Q: What does ensemble Monte Carlo (on r2SCAN's valleys corrected by HSE06) give for Cd2Si3Se7S (Cm)?
A: The drop in electron drift velocity from its peak to its value at twice the peak field is 15 %, the maximum of the electron velocity–field curve is 0.72 10⁷ cm/s, the electric field to reach 90% of the maximum electron drift velocity is 130 kV/cm, the electron drift mobility in the field direction from Monte Carlo simulation is 81 cm2/V·s, the mean electron energy ⟨E⟩ (F = 100 kV/cm) is 0.071 eV and the average electron velocity over the first 50 nm at 100 kV/cm is 0.56 10⁷ cm/s.